Q: What does HSE06 give for a neutral Be-site vacancy (V_Be) (site 3 of 3) in Be3Nb (R-3m) (in the niobium-rich limit, using a cell of 48 atoms) (remark: doubtful: it includes the strain energy of another functional's geometry)?
A: The defect formation energy is 2.55 eV.

Q: What does r²SCAN+SOC give for neutral Pt on the Si site (Pt_Si) in CaPt2ZnSi (P4/nmm) (30-atom simulation cell, with respect to the elemental phases) (remark: doubtful: it includes the strain energy of another functional's geometry)?
A: The defect formation energy is 1.25 eV.

Q: What does MACE-MPA-0 (machine-learned potential) give for a neutral O-site vacancy (V_O) (site 2 of 4) in ZnAl4O7 (C2/c) (48-atom simulation cell, with respect to the elemental phases)?
A: The defect formation energy is 6.36 eV.

Task: estimate the HSE06+D3(BJ) result for a neutral Pt-site vacancy (V_Pt) (site 2 of 2) in TiPt3Se8 (P-3m1) (36-atom simulation cell, with respect to the elemental phases) (remark: doubtful: it includes the strain energy of another functional's geometry).
Answer: defect formation energy 3.91 eV

Q: What does SevenNet-l3i5+D3(BJ) (machine-learned potential) give for a neutral Al-site vacancy (V_Al) in IrAlF6 (R-3) (32-atom simulation cell, with respect to the elemental phases)?
A: The defect formation energy is 8.89 eV.

Task: estimate the optPBE-vdW result for a neutral native F interstitial (F_i) in LiVF4 (Cmmm) (24-atom simulation cell, with respect to the elemental phases) (remark: doubtful: it includes the strain energy of another functional's geometry).
Answer: defect formation energy -1.49 eV

Q: What does r²SCAN give for a neutral Yb-site vacancy (V_Yb) in cubic Laves phase YbIr2 (in the ytterbium-rich limit, using a cell of 24 atoms)?
A: The defect formation energy is 4.69 eV.

Q: What does PBEsol give for a neutral S-site vacancy (V_S) (next to 3 Mg and 3 Pb) in MgPb2S2Se (P3m1) (24-atom simulation cell, with respect to the elemental phases)?
A: The defect formation energy is 2.64 eV.

Task: estimate the optB88-vdW result for a neutral Al-on-Y antisite in YSc2Al3N6 (P-3m1) (48-atom cell, from the pure elements) (remark: doubtful: it includes the strain energy of another functional's geometry).
Answer: defect formation energy 0.81 eV

Q: What does PBEsol give for a neutral interstitial H atom (H_i) in LaNi6Si4 (P-6m2) (33-atom simulation cell, with respect to the elemental phases)?
A: The defect formation energy is 0.39 eV.

Q: What does r²SCAN+D4 give for a neutral N-site vacancy (V_N) (next to 2 Al and 2 Ga) in In2GaAl2N5 (I-4m2) (50-atom simulation cell, with respect to the elemental phases)?
A: The defect formation energy is 4.63 eV.

Q: What does N12 give for a neutral P-on-Al antisite (site 2 of 3) in GaAl3PSb3 (R3m) (32-atom cell, from the pure elements) (remark: doubtful: it includes the strain energy of another functional's geometry)?
A: The defect formation energy is 1.43 eV.

Task: estimate the HSE06 result for a neutral Ba-on-Sr antisite in Ba3Sr2Ca (Cmmm) (24-atom cell, from the pure elements) (remark: doubtful: it includes the strain energy of another functional's geometry).
Answer: defect formation energy -0.01 eV

Task: estimate the LDA result for a neutral Sc-site vacancy (V_Sc) in ScNbCo4 (F-43m) (24-atom simulation cell, with respect to the elemental phases) (remark: doubtful: it includes the strain energy of another functional's geometry).
Answer: defect formation energy 2.96 eV

Task: estimate the PET-OMat-S (machine-learned potential) result for a neutral Pt-site vacancy (V_Pt) in W2RuPt (I4/mmm) (32-atom simulation cell, with respect to the elemental phases).
Answer: defect formation energy 4.07 eV

Task: estimate the r²SCAN result for a neutral Al-site vacancy (V_Al) (site 4 of 5) in Sr2AuAl7 (P4mm) (40-atom simulation cell, with respect to the elemental phases).
Answer: defect formation energy 1.66 eV

Task: estimate the r²SCAN result for a neutral O vacancy (site 3 of 4) in Ti3GeO8 (P2) (24-atom cell, from the pure elements).
Answer: defect formation energy 4.24 eV

Q: What does PET-OMat-S (machine-learned potential) give for a neutral H interstitial in CaYIr4 (F-43m) (24-atom cell, from the pure elements)?
A: The defect formation energy is 0.22 eV.

Q: What does vdW-DF-cx give for a neutral interstitial B atom (B_i) in Y8Ru (P-62m) (in the yttrium-rich limit, using a cell of 27 atoms) (remark: doubtful: it includes the strain energy of another functional's geometry)?
A: The defect formation energy is 0.06 eV.

Q: What does PBEsol give for neutral Al on the Au site (Al_Au) in Sr2AuAl (R3m) (52-atom simulation cell, with respect to the elemental phases)?
A: The defect formation energy is 1.27 eV.

Q: What does r²SCAN+rVV10 give for neutral Mn on the La site (Mn_La) in LaMnO3 (Pnma) (40-atom simulation cell, with respect to the elemental phases) (remark: doubtful)?
A: The defect formation energy is 5.51 eV.

Q: What does PBEsol give for a neutral interstitial H atom (H_i) in TlCdSbBr6 (P312) (27-atom simulation cell, with respect to the elemental phases)?
A: The defect formation energy is 1.62 eV.

Task: estimate the r²SCAN result for a neutral O-site vacancy (V_O) (next to 1 Ir and 2 Sc) in Sc2IrCrO8 (Cmmm) (24-atom simulation cell, with respect to the elemental phases) (remark: doubtful).
Answer: defect formation energy 2.99 eV

Task: estimate the PBEsol result for a neutral Al-site vacancy (V_Al) in PdNi3Ga3Al (R3) (32-atom simulation cell, with respect to the elemental phases).
Answer: defect formation energy 3.00 eV

Task: estimate the r²SCAN result for a neutral Te-site vacancy (V_Te) (site 4 of 6) in CdHg5Te6 (P3m1) (36-atom simulation cell, with respect to the elemental phases).
Answer: defect formation energy 1.43 eV

Task: estimate the r²SCAN+D3(BJ) result for a neutral Ga-site vacancy (V_Ga) (site 4 of 5) in InGa5P2As4 (Cm) (36-atom simulation cell, with respect to the elemental phases) (remark: doubtful: it includes the strain energy of another functional's geometry).
Answer: defect formation energy 3.91 eV

Q: What does HSE06 give for a neutral Co-on-Pt antisite in CoPtNi2Al4 (I4/mmm) (32-atom cell, from the pure elements) (remark: doubtful: it includes the strain energy of another functional's geometry)?
A: The defect formation energy is 0.97 eV.

Task: estimate the HSE06 result for a neutral K-site vacancy (V_K) (site 1 of 2) in K2YSbS4 (P2/m) (32-atom simulation cell, with respect to the elemental phases) (remark: doubtful: it includes the strain energy of another functional's geometry).
Answer: defect formation energy 2.79 eV

Task: estimate the optB88-vdW result for neutral As on the Si site (As_Si) (site 1 of 2) in La8Si5As (I-4) (28-atom simulation cell, with respect to the elemental phases) (remark: doubtful: it includes the strain energy of another functional's geometry).
Answer: defect formation energy -1.72 eV

Q: What does r²SCAN give for neutral Cu on the Pd site (Cu_Pd) (6-fold site) in Pd5CuSe8 (I-4m2) (28-atom simulation cell, with respect to the elemental phases)?
A: The defect formation energy is 0.70 eV.

Q: What does r²SCAN+rVV10 give for neutral W on the S site (W_S) in TaW3S2Se6 (Pmm2) (24-atom simulation cell, with respect to the elemental phases)?
A: The defect formation energy is 5.09 eV.

Q: What does PET-MAD-S 1.6 (machine-learned potential) give for a neutral Pd interstitial in La2IrPd3Ga4 (P-4m2) (30-atom cell, from the pure elements)?
A: The defect formation energy is 0.61 eV.